β-Si₃N₄(0001) slab capped with 6.0 OH/nm² and 6.0 NH/nm², etch step (*N)SiF3 + HF(g) + H2O(g) → *NH + H2O(g) + SiF4(g) (HF breaking the last Si-N back bond, with H2O as the proton's relay; once the site has reacted with 2 HF), 1.50 nm² cell / RPBE//r2SCAN+rVV10 (remark: not checked against measurements; the reference surface relaxed to a lower form; the surface is metastable, as it has a lower form) / E(separated products) − E(separated reactants): -1.20 eV / ΔE (separated reactants → adsorbed products): -1.19 eV / energy required to desorb both gaseous products: -0.01 eV
Al(iPr-amd)(C₂H₅)₂* → Al(C₂H₅)₂* + iPr-amd* on Al-terminated NiAl(100), iPr-amd: N,N'-diisopropylacetamidinate / r2SCAN+rVV10//rev-vdW-DF2 (remark: this method puts whole depositions too far uphill; a bond is so stretched that an adsorbate may be little more than its pieces) / ΔE of reaction with adsorbates at infinite separation: -0.64 eV
hydroxylated monoclinic HfO2(-111), with 2.3 terminal OH and 2.3 bridging OH per nm², reaction O-HfCl3* + O → O-HfOCl2* + Cl (ligand's substitution by a radical; following O-H* + HfCl4 → O-HfCl3* + HCl; the grafted Hf is bonded to two O and one OH of the surface), 1.31 nm² cell / rev-vdW-DF2//r2SCAN+rVV10 (remark: not checked against measurements) / E(separated products) − E(separated reactants): -0.71 eV
SiH₃CH₃* ⟶ SiH₂CH₃* + H* on a 20.2 nm⁻² Rh-precovered, Si-terminated RhSi(011) surface (MnP type, b < a < c), 1.58 nm² cell / r2SCAN+rVV10//rev-vdW-DF2 (remark: not checked against measurements; it may split as it lands) / ΔE of reaction with adsorbates at infinite separation: -2.32 eV
CC(O)CHC(C)O* → CCCHC(C)O* + O* on Al/Cu-terminated η2-CuAl(001) (axes b < c < a) / rev-vdW-DF2 (remark: not checked against measurements; the surface itself rearranges) / ΔE of reaction with adsorbates at infinite separation: -0.87 eV
C₂H₄(ads) → 2 CH₂(ads) on CoSi₂(110) with Co/Si termination / r2SCAN+rVV10//rev-vdW-DF2 (remark: not checked against measurements) / ΔE of reaction with adsorbates at infinite separation: -0.33 eV
N₂H₄(ads) → 2 NH₂(ads) on Rh(100) / rev-vdW-DF2 (remark: not checked against measurements) / ΔE of reaction with adsorbates at infinite separation: -1.85 eV
alpha-cristobalite SiO₂ (101) surface, single silanol coverage 4.9 /nm², reaction O-H* + O-ZrCl3* → (O)2ZrCl2* + HCl (later ligand exchange; following O-H* + ZrCl4 → O-ZrCl3* + HCl; the grafted Zr is bonded to one O and one OH of the surface), 1.63 nm² cell / ωB97M-V//r2SCAN+rVV10 (remark: not checked against measurements) / ΔE to the non-interacting products (reaction energy): 0.76 eV / reaction energy to the adsorbed products, before desorption: 0.53 eV / energy cost of desorbing the gaseous product from the surface: 0.23 eV
abstraction of one CH₃CH(CH₂)CH₃ ligand from Al(CH₃CH(CH₂)CH₃)3F* by RuF₄* to yield Al(CH₃CH(CH₂)CH₃)2F* and Ru(CH₃CH(CH₂)CH₃)F₄* on Al/Ru-terminated RuAl(110) / r2SCAN+rVV10//rev-vdW-DF2 (remark: this method puts whole depositions too far uphill; the energy of spin polarization is rev-vdW-DF2's; the slab's lower magnetic state isn't used) / ΔE of reaction with adsorbates at infinite separation: -0.75 eV
the reaction cyclo[CH2CH2CH2CH2CH2CH2CHCH]* → cyclo[CH2CH2CH2CHCH2CH2CHCH]* + H* on Al/Cu-terminated θ-CuAl2(101) / RPBE//rev-vdW-DF2 (remark: not checked against measurements) / ΔE of reaction with adsorbates at infinite separation: 0.49 eV
clean Ge(001)-(2×1) apart from the reaction site, reaction SbH2* → SbH* + H* (decomposition of an adsorbed fragment; the group's H moves to a surface Ge atom that is bonded to its site, and its Sb atom bonds to a surface Ge atom that is bonded to its site) at neighbouring atoms of two dimers in one row (Ge-SbH2 and Ge-H), 2.56 nm² cell / HSE06-D3(BJ)//r2SCAN+rVV10 (remark: not checked against measurements; a state with two lone dangling bonds may have a lower, spin-polarized form) / reaction energy ΔE: -0.32 eV
splitting of surface-bound SiH₃Cl into adsorbed SiH₂Cl and one hydrogen adatom on the silicon-terminated (112) face of tetragonal WSi₂ precovered with 8.0 chlorine atoms per square nanometer, 1.24 nm² cell / r2SCAN+rVV10//rev-vdW-DF2 (remark: not checked against measurements; the surface itself rearranges; the layer rearranges into a lower form than its reference; the layer rearranges into a higher form than its reference, and a lower one may exist; the layer has a lower arrangement that the search missed; may include a further rebuilding of the surface) / ΔE of reaction with adsorbates at infinite separation: 0.07 eV
hydroxyl-terminated hexagonal La₂O₃(0001) with a surface OH density of 10.0 nm⁻², reaction O-H* + AlMe3 → O-AlMe2* + CH4 (first ligand exchange), 1.20 nm² cell / r2SCAN+rVV10 (remark: not checked against measurements; other bonds change too) / energy of reaction between isolated reactants and isolated products: -3.29 eV / ΔE_rxn from the separated reactants to the adsorbed products, prior to desorption: -3.52 eV / energy cost of desorbing the gaseous product from the surface: 0.23 eV
the reaction CH3OH* → CH3* + OH* on Ru(0001) precovered with 0.6 cymene per nm², 1.59 nm² cell, cymene: p-cymene / rev-vdW-DF2 (remark: not checked against measurements) / ΔE of reaction with adsorbates at infinite separation: -0.85 eV
amorphous Hf2Si2O5N2, reaction Si-O + HCl → Si-Cl + H-O of one molecule with one Si-O bond, at one 1.7 Å bond picked as typical, with the attacked Si bonded to 3 O and 1 N, and the leaving O to 2 Si and 1 Hf at angles of 121° and 127° to the bond / PBE0-D3(BJ) on r2SCAN+rVV10 geometries (remark: the same calculation in r2SCAN+rVV10 missed its lab check on reaction energies; a learned potential made the glass; other bonds change too; the search is unsure in glasses with a metal; the molecule splits at another bond first) / Δ_rE relative to the infinitely separated molecule and glass, negative if exoergic: 2.85 eV
the reaction TiF4* + SiI3* → TiF3* + SiFI3* on Si/Ti-terminated Ti5Si3(0001) / RPBE//rev-vdW-DF2 (remark: this method puts whole depositions too far uphill; the program warned about an electronic state) / ΔE of reaction with adsorbates at infinite separation: 1.49 eV
Si₂H₆* dissociation into SiH₃SiH₂* and H* on Si-terminated NiSi₂(111) with 15.6 preadsorbed Ni atoms per nm², 1.15 nm² cell / RPBE//rev-vdW-DF2 (remark: not checked against measurements; the surface itself rearranges; an adsorbate has partly split) / ΔE of reaction with adsorbates at infinite separation: 0.09 eV
the reaction Ni(C2H4)Cl* → NiCl* + C2H4* on Al-terminated Ni2Al3(10-11) / optB88-vdW//rev-vdW-DF2 (remark: this method puts whole depositions too far uphill; a bond is so stretched that an adsorbate may be little more than its pieces) / ΔE of reaction with adsorbates at infinite separation: -0.49 eV
amorphous WO3, reaction W-O + HF → W-F + H-O of one molecule with one W-O bond, at one 1.76 Å bond picked for a low product, with the attacked W bonded to 5 O, and the leaving O to 2 W at an angle of 126° to the bond / rev-vdW-DF2 on r2SCAN+rVV10 geometries (remark: the same calculation in r2SCAN+rVV10 missed its lab check on reaction energies; a learned potential made the glass; its cells are open ones, with large voids; the search is unsure in glasses with a metal; the molecule falls apart with no barrier) / Δ_rE relative to the infinitely separated molecule and glass, negative if exoergic: -1.26 eV
GeSe₂ in the amorphous state, reaction Ge-Se + H2O → Ge-OH + H-Se of one molecule with one Ge-Se bond, at one 2.39 Å bond picked as typical, with the attacked Ge bonded to 4 Se, and the leaving Se to 2 Ge at an angle of 78° to the bond / PBE0-D3(BJ) on r2SCAN+rVV10 geometries (remark: the same calculation in r2SCAN+rVV10 missed its lab check on reaction energies; a learned potential made the glass) / Δ_rE relative to the infinitely separated molecule and glass, negative if exoergic: 0.48 eV
amorphous As2Se3, reaction As-Se + HCl → As-Cl + H-Se of one molecule with one As-Se bond, mean over 3 typical bonds / r2SCAN on r2SCAN+rVV10 geometries (remark: the same calculation in r2SCAN+rVV10 missed its lab check on reaction energies; a learned potential made the glass; many such bonds gave no path; at some sites it includes a lasting rearrangement of the glass) / Δ_rE relative to the infinitely separated molecule and glass, negative if exoergic: 0.62 eV
surface reaction Hf(NH₂)F₃(ads) → Hf(HF)(NH)F₂(ads) on HfN(100) with Hf/N termination / rev-vdW-DF2 (remark: this method puts whole depositions too far uphill) / ΔE of reaction with adsorbates at infinite separation: 2.72 eV
the reaction Ir(EtCp)(cod)* + O* → Ir(EtCp)* + cyclo[CH(O)CH2CH2CHCHCH2CH2CH]* on Ir(100), cod: 1,5-cyclooctadiene / optB88-vdW//rev-vdW-DF2 (remark: this method puts whole depositions too far uphill) / ΔE of reaction with adsorbates at infinite separation: -2.81 eV
otherwise clean Si0.5Ge0.5(001)-2×1, strained to the lattice of Si (−2.0%), reaction GaCH3* → Ga* + CH3* (decomposition of an adsorbed fragment; the group's CH3 moves to a surface Ge atom that is two bonds from its site) bridging the two atoms of one dimer (Si and Si), 2.36 nm² cell / rev-vdW-DF2//r2SCAN+rVV10 (remark: not checked against measurements; one random arrangement of the alloy; the initial surface has a lower form; the surface rearranged as it relaxed) / reaction energy ΔE: -0.94 eV / reaction energy to the product, at the best site found: -1.27 eV